According to HISS, Hg₃La₂Ca (#123) (remark: without LO-TO splitting) has a highest zone-center phonon of 154 cm-1.
According to hybrid DFT (HSE06), In₂Hf₂N (#166) (at 8 GPa) has a volume of 17.6 Å³/atom.
At the HISS level, Si2CN4 (Aea2) (+1.2% uniaxial strain along [100]) (remark: without LO-TO splitting) shows a highest zone-center phonon of 2394 cm-1.
According to SevenNet-0 (machine-learned potential), NaInSnF6 (P312) (+1% biaxial strain in the (0001) plane) (remark: without LO-TO splitting) has a highest zone-center phonon of 511 cm-1.